First-principles data

Cu on Y's site in cubic Y2O3 [Ia-3] (charge -1, spin 1/2, on the Y site with 6 O at a mean 2.28 Å, about C1 symmetry, nucleus: Cu with 4 O at 1.96 to 2.13 Å, part of the defect and with the most spin) was studied in HSE, where its net spin on the atom (in its Voronoi cell) equals 0.740 electrons, its net s spin on the atom (in its PAW sphere) equals 0.004 electrons and its net d spin on the atom (in its PAW sphere) equals 0.748 electrons.
Within r²SCAN, vacancy-assisted zirconium migration in TaN [P-62m] (substituting for Ta, as a complex with a vacant Ta site) (remark: not checked against measurements; activation energies built on it missed their lab check) is found to have a migration barrier (within the (001) plane) of 3.58 eV, a upper bound on the migration barrier (in all three dimensions) of 4.06 eV and a top of the highest hop in which the guest moves (above the lowest guest-vacancy pair) of 2.73 eV.
A defect pair of a tantalum dopant on a zirconium site and an yttrium dopant on a zirconium site (Ta_Zr–Y_Zr) in monoclinic ZrO2 [P2_1/c] (charge +1, spin 1/2, about C1 symmetry, nucleus: Ta with 7 O at 1.91 to 2.23 Å, part of the defect, 3.71 Å from the atom with the most spin) was studied in DD-PBE0 on HSE06 geometries (remark: transition-metal guests' couplings missed their lab check; the isotropic part lacks core polarization), where its axial ¹⁸¹Ta hyperfine coupling b (A∥ = a + 2b) equals 0.20 MHz.
A defect pair of an indium dopant on a gallium site and fluorine in an interstitial position (In_Ga–F_i) in wurtzite GaN [P6_3mc] (charge -1, atom: N with 3 Ga at 1.87 to 1.99 Å, 1 In at 2.13 Å and 1 F at 2.33 Å, 2.1 Å from the defect) was studied in r2SCAN ΔSCF (remark: such values missed their lab check), where its core-level N 1s binding-energy shift (relative to the perfect crystal) equals -0.96 eV, its initial-state part of the N 1s shift (relative to the perfect crystal) equals -0.90 eV and its final-state (screening) part of the N 1s shift (relative to the perfect crystal) equals -0.06 eV.
interstitial O at the (110) twin boundary in NiSi with the MnP structure (A = 0.68 nm² per solute) was studied in RPBE (remark: not checked against measurements; may depend strongly on the coverage; the fracture surfaces are metastable), where its Rice-Wang change in the work of separation per solute atom (negative if embrittling) (solute at its most stable site on either fracture surface) equals -3.22 eV.
Within LAK on r2SCAN geometries, ZnSe (F-43m) with N on 1.56% of the Se sites (3.4×10²⁰ cm⁻³) (periodic array of neutral dopants, at the undoped r2SCAN lattice, no spin-orbit coupling) (remark: not checked against measurements) is found to have a Fermi level below the valence band edge of 0.084 eV and a Fermi level below the conduction band edge of 2.315 eV.
N on O's site near the interface of amorphous SiO2 on β-Ga2O3(-201) (3.1 Å from interface 1 on the β-Ga2O3 side) was studied in HISS (remark: one site in one model; the same calculation in HSE06 missed its lab check), where its transition level above valence band of β-Ga2O3 (+1/0) equals 1.83 eV and its transition level above valence band of β-Ga2O3 (0/-1) equals 2.33 eV.
Within ωB97X-D3(BJ), the transition state of the gas-phase reaction Hf(MeCp)2(CH3)2 + Si(NH2)4 → Hf(MeCp)(CH3)2(NH2) + Si(NH2)3(cyclo[C(CH3)CHCHCHCH]) (singlet path; second reactant: a molecular model of an amino group; surface modeled: silicon nitride) (remark: another of the model's groups binds in the highest saddle, which may lie too low) is found to have a magnitude of the imaginary frequency of 163 cm-1, a Hf-N distance (additional bond between the two reactants) of 2.37 Å, a Hf-N Mayer bond order (additional bond between the two reactants) of 0.50 and a total Hirshfeld charge on the first reactant's atoms of -0.19 e.